| crystal | symmetry | theory | remark | magnetic moment [μB/atom] |
|---|---|---|---|---|
| LaAuGe | No. 187 | r²SCAN | - | 0.0 |
| Sr₂LaInS₄ | No. 129 | r²SCAN | - | 0.0 |
| BaFe4O7 | P1 | r2SCAN+U | - | 0.0 |
| V₃O₂F₄ | No. 60 | r2SCAN+rVV10 | - | 0.8 |
| MnPt | I41/amd | r²SCAN | - | 0.0 |
| Y₂CuTe₃Cl | No. 156 | r2SCAN+rVV10 | - | 0.0 |
| Cs₃CrO₄Cl | No. 140 | r²SCAN | - | 0.0 |
| NaBa₄B₃N₆ | No. 229 | GGA-PBE | - | 0.0 |
| SrMg₄Se₅ | No. 166 | r²SCAN | - | 0.0 |
| Tl₄VCl₆ | No. 229 | r2SCAN+U+rVV10 | the magnetic order is undecided | 0.0 |
| Ag₂BaSiSe₄ | No. 121 | r²SCAN | - | 0.0 |
| CsLiBeO₂ | No. 57 | r2SCAN+rVV10 | - | 0.0 |
| TiMnFeAl | F-43m | r²SCAN | - | 1.0 |
| Lu3Ir7B2 | I4/mmm | r²SCAN | - | 0.0 |
| NpRh₂Ge₂ | No. 139 | GGA-PBE | - | 0.9 |
| Gd₂Pd₃Pt₃ | No. 229 | r²SCAN | the magnetic order is undecided | 0.0 |
| Cr₂P₂O₇ | No. 12 | r²SCAN | - | 0.0 |
| BaMgMnN₂ | No. 129 | r²SCAN | - | 0.0 |
| pyrite-type ZnF₂ | - | r2SCAN+rVV10 | - | 0.0 |
| YHf₂NbO₈ | No. 5 | r²SCAN | - | 0.0 |
| RbBiGeS4 | P21/c | r2SCAN+rVV10 | - | 0.0 |
| Mg₂Ga | No. 190 | r²SCAN | - | 0.0 |
| Pd(CN)2 | Cmmm | HSEsol | - | 0.0 |
| CdBeTe₂ | No. 33 | r²SCAN | - | 0.0 |
| Ti₂ReB₆ | No. 187 | GGA-PBE | - | 0.0 |
| half-Heusler TiIrAs | - | GGA-PBE | - | 0.0 |
| Mn₆Zn₂N | No. 139 | r²SCAN | the magnetic order is undecided | 0.8 |
| Sr₃Cd₂Zn₄Ga₆ | No. 139 | r²SCAN | - | 0.0 |
| Rb₂BaOs₂O₇ | No. 139 | r²SCAN | - | 0.0 |
| YbCl2 | Pbca | r²SCAN | - | 0.0 |
| Cs₂InSbCl₆ | No. 148 | r²SCAN | - | 0.0 |
| A-site-ordered perovskite YbCu₃Mn₄O₁₂ | - | r²SCAN | the magnetic order is undecided | 0.5 |